Formula	Case	Functional	Remark	Minimum segregation energy over all sites, referenced to an interstitial site in bulk IrAl (negative = attractive) [eV]
Σ3 (112)[1-10] symmetric tilt grain boundary in CsCl-type IrAl with interstitial N	one impurity atom per 0.88 nm²	r2SCAN	not checked against measurements	-1.93